When BaPb₄O₅ (P4/n) is calculated with HSE06, the total (electronic + ionic) dielectric constant is 14.

When Li5Si3 (R-3m) (spin-orbit: if heavy) is calculated with linear response in r2SCAN, the λ is 0.55.